DFT results

In the lab, NaNiF3 (orthorhombic, Pnma) shows a Curie-Weiss temperature of -280 K. Calculations on rhombohedral NaNiF<sub>3</sub> (space group R3c) (transition: Néel) with r2SCAN+U fit to orders yield a Néel temperature in the mean-field approximation from a fit to the energies of magnetic configurations of 176 K, a Weiss temperature θ from a fit to spin-configuration energies of -181 K, a magnon bandwidth W from a fit to the energies of magnetic configurations of 45 meV and a magnon velocity from energy mapping of 15.5 km/s.

With r²SCAN, we obtain for GdIr4Be (space group Cmmm) a magnetic moment per atom of 0.00 Bohr magnetons per atom.

With r²SCAN, we obtain for rhombohedral FeAu(CN)<sub>2</sub> (space group R3m) a D<sub>calc</sub> of 6.02 g/cm³, a formation energy with respect to competing phases of 496 meV atom⁻¹, a cohesive energy of the solid of 5.04 eV atom⁻¹ and a total DOS at the Fermi energy of 0.09 per eV per atom.

Calculations on MgNiGe (space group Cmcm) with r²SCAN yield a magnetic moment per atom of 0.00 Bohr magnetons per atom.

With r2SCAN+rVV10, we obtain for cubic Sr<sub>3</sub>PCl<sub>3</sub> (space group Pm-3m) a formation enthalpy of -2.39 eV atom⁻¹.

With r2SCAN+rVV10, we obtain for hexagonal EuHgSn (space group P6<sub>3</sub>mc) an atomic volume of 27.0 Å³/atom.

With r²SCAN, we obtain for hexagonal NaYRh<sub>6</sub>B<sub>4</sub> (space group P6/mmm) a magnetic moment per atom of 0.00 Bohr magnetons per atom.

Calculations on orthorhombic Sr<sub>2</sub>SiO<sub>4</sub> (space group Fddd) (no spin) with r²SCAN yield a shear modulus G of 30 GPa and a Young's modulus (Y) of 82 GPa.

Calculations on LiAl2NbO6 (space group R3) with r2SCANh yield an atomic volume of 9.4 Å³/atom.

Calculations on Ba2HfSnO6 (space group I4/mmm) with derived from G0W0 with the Bethe-Salpeter equation (from r2SCAN) yield a calculated absolute deviation of the optical gap from 5.2 eV of 0.35 eV.

Calculations on orthorhombic Pb<sub>2</sub>CoVO<sub>5</sub> (space group Pnma) (double counting: following, kelvin: 600) with PBEsol+DMFT at 600 K, paramagnetic yield a calculated energy gap of the paramagnetic state from dynamical mean-field theory of 0.0 eV, a max. long-lived local moment m<sub>z</sub> (DMFT, PM phase) of 2.9 Bohr magnetons and a largest equal-time local moment ⟨m_z²⟩^(1/2) from dynamical mean-field theory (DMFT) of 2.89 Bohr magnetons.

With r²SCAN, we obtain for tetragonal Ba<sub>2</sub>(O<sub>2</sub>)F<sub>2</sub> (space group I4<sub>1</sub>md) an atomic volume of 18.3 Å³/atom.

With r²SCAN, we obtain for CaAuF7 (space group P-1) a magnetic moment per atom of 0.00 Bohr magnetons per atom.

With r²SCAN, we obtain for cubic FeRuRhGe (space group F-43m) an atomic volume of 13.4 Å³/atom.

Calculations on Ti5Mn7H3 (space group P3) (double counting: fixed, kelvin: 600) with PBEsol+DMFT at 600 K with a fixed double counting yield a DMFT magnetic-ion character of the band-edge states (lesser of the two edge values, 0 if there is no gap or a broad band defines it) of 0.0 %.

With r2SCAN+rVV10, we obtain for trigonal Sn<sub>3</sub>Ge<sub>2</sub>Sb<sub>2</sub>Te<sub>8</sub> (space group P-3m1) a magnetic moment per atom of 0.00 Bohr magnetons per atom.